HfCdZn intermetallic [P4/nmm], in the HfAgZn lattice by PBEsol -> bulk resistivity at room temperature 43.4 uOhm cm
tricopper antimonide [I4/mmm] by PBEsol -> resistivity–mean free path product in the basal plane 8.088 10⁻¹⁶ Ω m², ρλ along the c-axis 8.111 10⁻¹⁶ Ω m²
hafnium vanadium niobium nitride Hf2V3NbN6 [P-6m2] by r²SCAN -> formation energy from the elements -1.32 eV/atom
FrMnBr3 [P63/mmc] by r²SCAN (remark: not the ground state) -> cell volume per atom 34.3 Å3/atom
ordered In0.75Ga0.25Sb [Amm2] by r²SCAN -> lowest Γ-point phonon frequency excluding acoustic modes (imaginary reported as negative) 33.43 1/cm, average κL at 300 K 11.82 W/(m·K), lattice thermal conductivity (κxx + κyy + κzz)/3 at 300 K with one isotope per element 11.90 W/(m·K)
Mn [Fm-3m] by PBEsol+DMFT -> max. long-lived d moment (PM state) 0.591 μB, largest instantaneous d-shell magnetic moment 2.115 μB, m*/m_band 1.774
GeAlSbSe [P3m1] by r2SCAN+D3(BJ) -> cell volume per atom 27.5 Å3/atom
TaHfCN [R3m] by r²SCAN -> formation energy from the elements -1.26 eV/atom